First-principles data

With HSE, we obtain for CaV4O6 (calcium vanadium oxide) (P21/m) an optical dielectric constant of 18.2, an optical refractive index of 4.26, a n_max − n_min of 4.112, a reflectivity below the band gap of 0.384 and an electronic polarizability α_e of 23.4 Å³ per formula unit.

With r²SCAN and HSE06, we obtain for Gd2Si2O7 (P-1) an optical dielectric constant of 3.25, an ionic dielectric constant of 10.2, an optical refractive index of 1.80, a n_max − n_min of 0.036, a reflectivity below the band gap of 0.082 and an electronic polarizability α_e of 13.9 Å³ per formula unit.